Formula  Space group  System  Method  Remark  Result
sublimation Mg2(C10H18N2P)4(s) → Mg2(C10H18N2P)4(g) (C10H18N2P has SMILES CC(C)(C)c1n[n-]c(C(C)(C)C)p1)  -  disordered molecular crystal modeled as ordered, space group P21/c, 2 formula units in the primitive cell  r²SCAN+rVV10//rev-vdW-DF2  the same calculation in rev-vdW-DF2 missed its lab check on differences between like compounds  static sublimation energy (no vibrations) 226.1 kJ/mol; sublimation enthalpy at 298 K (estimated as the static energy minus 2RT) 221.1 kJ/mol
wurtzite AlN  P63mc  B on Al's site next to S on N's site, charge +1, Cs symmetry  PBEsol at r²SCAN's lattice  -  mean distance from B to 3 N neighbours (for the defect's B) 1.599 Å
a-In–Ga–Zn–O with cation ratio In:Ga:Zn = 3:1:1  -  O atom (bonded to 3 In and 1 Ga; 3.91 Å from the defect) at interstitial H (charge -1; as H on metal; nearest metals In at 1.7 Å, Ga at 2.4 Å, Ga at 2.9 Å, In at 2.9 Å and In at 3.2 Å)  r2SCAN  not checked against measurements; a learned potential made the glass; usually not the lowest form at this charge; without the cell's charged background, about 0.2 eV higher per unit of positive charge; with the core hole its sign may differ  initial-state O 1s binding-energy shift (relative to its element's mean in the defect-free film) 0.09 eV; initial-state O 1s binding-energy shift (relative to the same atom without the defect) 0.03 eV
SiCl on Co/Si-terminated CoSi(100) with 10.2 preadsorbed O atoms/nm²  -  1.17 nm² surface supercell  rev-vdW-DF2  the surface itself rearranges; the layer rearranges into a lower form than its reference; an adsorbed state may be short-lived; may include a further rebuilding of the surface  shortest bond from adsorbate Si to surface Si 2.68 Å
tungstenite (tungsten disulfide)  P6_3/mmc, #194  molybdenum-hydrogen pair (Mo_W–H_i), 2H polytype, at the measured lattice, charge 0, Cs symmetry, local vibrational mode: the 3rd highest of 4, a bend or wag of H across its bond to S  PBEsol  -  harmonic wavenumber 513 cm-1
β-Si3N4(0001) functionalized with 6.0 NH2 and 6.0 NH per square nanometer  -  reaction N-SiH(NH2)(NMe2)* + NH3 → N-SiH(NH2)2* + HNMe2 (co-reactant's ligand exchange; following N-H* + SiH(NMe2)3 → N-SiH(NMe2)2* + HNMe2 and then N-SiH(NMe2)2* + NH3 → N-SiH(NH2)(NMe2)* + HNMe2; the grafted Si is bonded to one NH of the surface), 1.50 nm² surface cell  rev-vdW-DF2//r²SCAN+rVV10  r2SCAN+rVV10 missed its lab check on barriers  activation barrier (from the adsorbed state) 1.32 eV; transition-state energy (relative to the separated reactants) 0.99 eV; reverse barrier (from the adsorbed products) 1.19 eV
the gas-phase dissociation PtMe3(NH2)⁻ → PtMe2(NH2)⁻ + CH3  -  -  ωB97M-V//ωB97X-D3(BJ)  not checked against measurements  dissociation energy at 0 K 1.47 eV
gas-phase abstraction MoHCp(CO)3 + O → MoCp(CO)3 + OH  -  -  ωB97M-V//ωB97X-D3(BJ)  this method missed its lab check on transition metals' reaction enthalpies  reaction enthalpy at 298 K -145.7 kJ/mol; Gibbs energy of reaction at 100 °C and 1 bar -159.6 kJ/mol; Gibbs energy of reaction at 200 °C and 1 bar -163.1 kJ/mol; Gibbs energy of reaction at 300 °C and 1 bar -166.5 kJ/mol; Gibbs energy of reaction at 400 °C and 1 bar -169.7 kJ/mol